* CS<sub>2</sub> (carbon disulfide) in Cmce, (001) surface: r2SCAN+rVV10 surface energy 0.10 J/m2
* half-Heusler YNiBi, (100) surface, spin-paired calculation: r2SCAN+rVV10 (remark: may be polar) surface energy 1.42 J/m2
* CsBaI3 in Pnma, (100) surface: r2SCAN+rVV10 surface energy 0.21 J/m2
* KBaVS4 in Pnma, (010) surface: r2SCAN+rVV10 surface energy 0.42 J/m2
* hcp hafnium in P6<sub>3</sub>/mmc, (11-21) surface: r²SCAN surface energy 2.13 J/m2
* LaPt<sub>5</sub> in P6/mmm, (11-22) surface: r²SCAN surface energy 1.88 J/m2
* Cu5O2(AsO4)2 in P-1, (110) surface: r2SCAN+U+rVV10 surface energy 0.78 J/m2
* YIrSi in P213, (100) surface: r²SCAN surface energy 1.72 J/m2
* HfNbGe in Pnma, (112) surface: r²SCAN surface energy 2.19 J/m2
* miassite (Rh<sub>17</sub>S<sub>15</sub>), (100) surface: r²SCAN surface energy 1.15 J/m2
* Hf<sub>2</sub>GaGe in P2<sub>1</sub>/m, (10-1) surface: r²SCAN surface energy 1.55 J/m2
* Sc5Te2 in Cmcm, (110) surface: PBEsol surface energy 1.04 J/m2
* LiAlTe<sub>2</sub> (lithium aluminum telluride) in I-42d, (211) surface: r2SCAN+rVV10 surface energy 0.58 J/m2
* Sb<sub>4</sub>Te<sub>3</sub>Se<sub>3</sub> in Cm, (010) surface: r2SCAN+D4 (remark: perhaps lowered by a distortion) surface energy 0.36 J/m2
* CsLuCdTe<sub>3</sub> in Cmcm, (130) surface: r²SCAN surface energy 0.28 J/m2
* Hf<sub>5</sub>Al<sub>3</sub>C in P6<sub>3</sub>/mcm, (10-10) surface: r²SCAN surface energy 1.86 J/m2
* BiIn<sub>3</sub>Te<sub>4</sub> in I4/mmm, (105) surface: r2SCAN+rVV10 surface energy 0.41 J/m2
* Tl<sub>3</sub>SiTe<sub>3</sub> in P-1, (110) surface: r2SCAN+rVV10 surface energy 0.24 J/m2
* Ni<sub>2</sub>BiTe in P-6m2, (11-22) surface, spin-paired calculation: RPBE surface energy 0.36 J/m2
* Ti<sub>2</sub>NbMo<sub>2</sub> in R-3m, (02-21) surface: r²SCAN surface energy 2.66 J/m2
* GeMoO<sub>2</sub> in R-3m, (0001) surface: r2SCAN+rVV10 surface energy 1.03 J/m2
* MgInGaTe4 in I-4, (101) surface: r2SCAN+rVV10 surface energy 0.49 J/m2
* Ag<sub>3</sub>AsSe<sub>4</sub> in Pmn2<sub>1</sub>, (120) surface: r2SCAN+rVV10 (remark: perhaps lowered by a distortion) surface energy 0.33 J/m2
* ZnAu2O4 in I41/amd, (001) surface: r2SCAN+U+rVV10 (remark: may be polar) surface energy 0.96 J/m2